Calculated properties

We ran HSE06 on P on In's site in zinc-blende InP [F-43m] (charge +1, spin 1/2, about C3v symmetry, nucleus: In with 4 P at 2.56 to 2.57 Å, 10.51 Å from the atom with the most spin, mean of 3 alike) (remark: its structure isn't quite that of the measured centre; the isotropic part lacks core polarization) and found that its principal ¹¹⁵In hyperfine value (smallest in size) is 22.2 MHz, its principal ¹¹⁵In hyperfine value (middle in size) is 22.4 MHz and its principal ¹¹⁵In hyperfine value (largest in size) is 25.2 MHz.